{"compound": "indium gallium arsenide (InGa2As3)", "space_group": "P3m1", "method": "GFN1-xTB (tight binding)", "min. optical phonon freq. at Γ (imag. as negative) [cm-1]": 26.62}
{"compound": "ScBN2", "space_group": "R3m", "method": "DFT-PBE", "min. optical phonon freq. at Γ (imag. as negative) [cm-1]": 132.4, "direction-averaged optical dielectric constant": 7.702, "orientationally averaged refractive index in the long-wavelength limit": 2.775, "extraordinary minus ordinary refractive index": -0.071}
{"compound": "wurtzite indium antimonide", "system": "+2% biaxial strain in the (11-20) plane", "method": "DFT (LDA)", "min. optical phonon freq. at Γ (imag. as negative) [cm-1]": 32.33}
{"compound": "FeCo2PtB4", "space_group": "Pm", "method": "PET-OMat-S (machine-learned potential)", "min. optical phonon freq. at Γ (imag. as negative) [cm-1]": 122.0}
{"compound": "InCuS2", "space_group": "P3m1", "system": "on the lattice of ScCuS2", "method": "DFT-PBEsol", "min. optical phonon freq. at Γ (imag. as negative) [cm-1]": 81.89}
{"compound": "ZnHgSSe", "space_group": "R3m", "method": "Stillinger-Weber (force field)", "min. optical phonon freq. at Γ (imag. as negative) [cm-1]": 68.91}
{"compound": "Ga2PAs", "space_group": "P-4m2", "system": "on the lattice of In2PAs", "method": "DFT-PBE", "min. optical phonon freq. at Γ (imag. as negative) [cm-1]": 90.22}
{"compound": "3R-MoSSe", "space_group": "R3m", "system": "-3% biaxial strain in the (0001) plane, other dimensions held", "method": "GFN1-xTB (tight binding)", "remark": "doubtful: it relaxed to a cell whose proportions differ from the given one's by over 8%", "min. optical phonon freq. at Γ (imag. as negative) [cm-1]": 175.1}